Calculated properties

amorphous In-Ga-Zn oxide (In:Ga:Zn = 1:3:2), O atom (neighbours Ga at 1.93 Å (which has 5 O), Ga at 1.94 Å (5 O), Zn at 2.04 Å (5 O), In at 2.16 Å (5 O)), defect-free, quenched sample 7, 1 eV broadening, energy scale calibrated to ZnO's measured peak by r²SCAN with a full core hole (remark: not checked against measurements; a learned potential made the glass) -> O K-edge XANES peak height (absolute cross section, peak 1 of 3) 1.32 Mb, σ_peak (O K-edge, 2nd of 3 peaks) 0.68 Mb, maximum cross-section of the 3rd of 3 peaks in the O K-edge absorption spectrum 0.70 Mb
gaseous Dy(C11H24N3)(C5H5)2 (C11H24N3 has SMILES CC(C)[N-]C(=NC(C)(C)C)NC(C)C), from the crystal with space group Pbca, 8 formula units per primitive cell by rev-vdW-DF2 -> dipole moment 4.05 D, average dysprosium–nitrogen bond length 2.318 Å, average dysprosium–carbon bond length 2.667 Å